Calculated properties

LiScNiSn in F-43m / r2SCAN+rVV10 / ΔEf -0.6 eV per atom
Tc3As7 in R3 / r2SCAN / ΔEf 0.2 eV per atom
RbAg3Te2 in C2/m / r2SCAN / ΔEf -0.5 eV per atom
CdSnI4 in R-3m / optB86b-vdW / ΔEf -0.5 eV per atom
Li2MgIrSi in R3m / r2SCAN / ΔEf -0.5 eV per atom
potassamide in P21/m / vdW-DF3-opt2 / ΔEf -0.4 eV per atom; vs experiment: formation enthalpy -28.3 kcal/mol (298 K)
ScMgZr2 in Fm-3m / r2SCAN / ΔEf 0.2 eV per atom
Lu2(O2)F4 in P-1 / r2SCAN / ΔEf -3.6 eV per atom
LiClO2 in C2/m / r2SCAN+rVV10 / ΔEf -0.8 eV per atom
CsLaZr2O6 in Pmc21 / PBEsol / ΔEf -3.2 eV per atom
Sr2SnSe3 in Imm2 / r2SCAN+rVV10 / ΔEf -1.7 eV per atom
CuHgSCl in P2/m / r2SCAN+D4 / ΔEf -0.5 eV per atom